DFT results

Within r2SCAN with the gap of HSE06, with independent particles, Al7BN8 (Cm) is found to have a highest principal refractive index at 450 nm of 2.10.
Ir2Si (Pnma) (gap: HSE06, wavelength: 248, period: 100, width: 30, height: 150) was studied in Meep, on PBEsol, where its wire-grid extinction ratio at 248 nm equals 35.1 dB and its wire-grid transmittance at 248 nm equals 44 %.
Within HSE06 with spin-orbit coupling where it matters, averaged at 300 K, over all directions, AgInSSe (Cc) (carriers: holes) is found to have a mean hole mass in HSE06 of 0.64 mₑ.
Within DD-RSH-CAM with spin-orbit coupling, Al4As4CdS (R3m) is found to have a calculated band gap of 2.35 eV.
Within r²SCAN, Co3Be2B (Cmmm) is found to have a formation energy of -0.22 eV/atom.
Within r²SCAN, Ag2AlBS4 (I-4) is found to have a bulk modulus of 83 GPa.
InS2Sb (01-12) (R-3m) was studied in r2SCAN+rVV10, where its surface energy equals 0.23 J/m2.
Within r²SCAN, La2Fe2Se5 (Cmc21) is found to have a magnetic moment of 0.00 μB/atom.